DFT results

Crystal  Space group  System  Theory  Remark  Isotropic ¹³C hyperfine coupling a [MHz]  Axial ¹³C hyperfine coupling b (A∥ = a + 2b) [MHz]
4H-SiC  P6₃mc, #186  F interstitial complexed with a vacant Si site, 4H polytype, charge -1, spin 1, on the hexagonal site of Si, about Cs symmetry, nucleus: C with 3 Si at 1.81 to 1.83 Å, with the most spin, mean of 3 alike  r²SCAN on HSE06 geometries  in a test radical the isotropic part was over 25% off the all-electron value  71.9  24.9